With DFT-PBEsol, we obtain for orthorhombic Pt₃AlCu₂Ti₄ (Amm2, orthorhombic) a heat of formation of -0.62 eV atom⁻¹.

Calculations on a (112̄0) slab of rhombohedral BeK₄P₂ (R3̄m, rhombohedral) (thickness t = 8.3 Å) with r2SCAN+D3(BJ)-ATM yield a conduction band minimum below the vacuum level of 2.11 eV.

With r2SCAN+SOC, we obtain for the point defect Sn_Mg in trigonal Pd₂PtY₃Mg₃ (P31m, trigonal) (1 of 9 replaced) (remark: doubtful: it includes the strain energy of another functional's geometry) a substitution energy E_sub of -0.79 eV.

Calculations on the point defect Al_Ni (next to 3 Cr and 9 Ni) in hexagonal Ni₅Cr (P6̄2m, hexagonal) (1 of 30 replaced) with r2SCAN+rVV10 (remark: doubtful: it includes the strain energy of another functional's geometry) yield a substitution energy E_sub of -1.20 eV.

With DFT (r2SCAN), we obtain for the neutral point defect Bᵢ in triclinic In₃S₄ (P1̄, triclinic) (35-site supercell) an average DOS within approximately ±0.4 eV of the Fermi level of 0.139 states/eV per atom.

With DFT (r2SCAN), we obtain for tetragonal CaSrB₄C₄ (I422, tetragonal) a heat of formation of -0.44 eV atom⁻¹.

Calculations on the point defect Cd_In (site 1 of 2) in tetragonal In₃PdPt₁₂ (P4/mmm, tetragonal) (1 of 6 replaced) with DFT (LDA) yield an average DOS within approximately ±0.4 eV of the Fermi level of 0.870 states/eV per atom.

With hybrid DFT (HSE06), we obtain for the point defect Sb_Bi in rhombohedral BiSr₃O₆ (R3̄, rhombohedral) (1 of 4 replaced) (remark: doubtful: it includes the strain energy of another functional's geometry) a substitution energy E_sub of -2.95 eV.

Calculations on the point defect Li_Ta in cubic Co₂Ta (Fd3̄m, cubic) (1 of 8 replaced) with DFT-PBEsol yield an average DOS within approximately ±0.4 eV of the Fermi level of 1.359 states/eV per atom, a spin polarisation near the Fermi level of -13.70 % and a largest atomic spin magnetic moment of 0.397 μB.

With HSEsol, we obtain for a (010)-oriented film of Al₂Ga₃NP₄ (slab thickness of about 8 Å, indexed in the ordered cell, P atoms nearest the surface replaced with Sb) a theoretical band gap of 1.55 eV.

With SOGGA, we obtain for tetragonal PbSnOs₂V₂Li₂ (P4̄m2, tetragonal) a mixing enthalpy with respect to F4̄3m LiVOsSn and F4̄3m LiVOsPb of 0.151 meV per atom.

With DFT (r2SCAN), we obtain for orthorhombic PtFeO₃ (Cmmm, orthorhombic) a largest atomic spin magnetic moment of 3.752 μB.